crystal & space group & method & a-axis lattice constant [angstrom] & c [angstrom] & mass per unit volume [g/cc] & average nearest-neighbor distance [angstrom] \\
\hline
CrScC2 & P6_3/mmc & DFT (PBEsol) & 3.217 & 8.964 & 5.001 & 1.859 \\